Simulation summary

According to HSE06 hybrid DFT, monoclinic Y₂VO₅ (space group C2/c) has a maximum absolute local magnetic moment on V (atomic-sphere integration) of 0.71 μ_B.
At the r2SCAN meta-GGA level, tetragonal Hf₄CrZn₃ (space group P4/mmm) shows a density of states at the Fermi level of 0.49 per eV per atom.
At the r2SCAN meta-GGA level, cubic SrIrAs (space group P2₁3) shows an electric field gradient V_zz at Sr of -0.26 ×10²¹ V/m², an EFG asymmetry (Sr) of 0.00, a size of the Sr NMR quadrupolar coupling C_Q of 1.88 MHz, a maximum strontium nuclear quadrupole resonance (NQR) frequency of 0.314 MHz, an electric field gradient V_zz at As of 6.77 ×10²¹ V/m² and an EFG asymmetry (As) of 0.00.
According to r2SCAN meta-GGA, TaAgZn2 (space group P4/mmm) has a density of states at the Fermi level of 0.32 per eV per atom.
At the r2SCAN meta-GGA level, ZrRhAuZn (space group I-4m2) shows a colour parameter L* of 79, an a* of -1, a colour coordinate b* of 6 and a C* value in CIELAB color space of 6.
According to r2SCAN meta-GGA, monoclinic NiPtZn (space group C2/m) has a Bader volume averaged over Ni sites of 11.0 Å^3, a Bader volume averaged over Pt sites of 17.8 Å^3 and a Bader volume averaged over Zn sites of 10.3 Å^3.
At the r2SCAN+rVV10 level, KSrP (space group Pnma) shows a K 3p PDOS per atom integrated over occupied states of 6.0, a DOS-weighted average of E − E_VBM over occupied K 3p states of -14.28 eV, a P 3p PDOS per atom integrated over occupied states of 4.9 and a DOS-weighted average of E − E_VBM over occupied P 3p states of -0.50 eV.
According to r2SCAN+U, Sc2CrVO6 (space group R3) has a Sc 3d PDOS per atom integrated over occupied states of 1.2, a DOS-weighted average of E − E_VBM over occupied Sc 3d states of -4.39 eV, a Cr 3d PDOS per atom integrated over occupied states of 4.1, a DOS-weighted average of E − E_VBM over occupied Cr 3d states of -2.91 eV, a V 3d PDOS per atom integrated over occupied states of 3.1 and a DOS-weighted average of E − E_VBM over occupied V 3d states of -2.23 eV.
According to r2SCAN meta-GGA, orthorhombic Ca₂Pd₂Al (space group Fdd2) has a V/N of 21.9 Å³ per atom.
At the r2SCAN+rVV10 level, monoclinic Ra₃PI₂ (space group C2/m) shows a (ρλ)_max (worst transport axis) of 42.5 ×10⁻¹⁶ Ω m².
At the r2SCAN meta-GGA level, monoclinic Na₂Li₂IrO₄ (space group C2/m) shows an electron band mass of 2.10 m0.
At the r2SCAN+U level, rhombohedral Ni₂(SO₄)₃ (space group R3̄) shows a Bader volume averaged over Ni sites of 8.1 Å^3, a Bader volume averaged over S sites of 3.4 Å^3 and a Bader volume averaged over O sites of 14.6 Å^3.
At the r2SCAN meta-GGA level, tetragonal Ni₁₂In₃Sb (space group P4/mmm) shows a N(E_F) with SOC of 0.66 per eV per atom.
At the r2SCAN meta-GGA level, orthorhombic SrCaAg₂ (space group Pmma) shows an imaginary part of the interband dielectric function at 0.5 eV of 43, an imaginary part of the interband dielectric function at 0.75 eV of 41, an imaginary part of the interband dielectric function at 1 eV of 24, an imaginary part of the interband dielectric function at 1.25 eV of 15, an imaginary part of the interband dielectric function at 1.5 eV of 12 and an imaginary part of the interband dielectric function at 2 eV of 9.3.
At the r2SCAN+rVV10 level, orthorhombic Pd₃SnTe (space group Pmmn) shows a Bader volume averaged over Pd sites of 17.0 Å^3, a Bader volume averaged over Sn sites of 16.8 Å^3 and a Bader volume averaged over Te sites of 26.6 Å^3.
According to r2SCAN+rVV10, Rb3Sn4Br12 (space group Im-3) has a V/N of 37.7 Å³ per atom.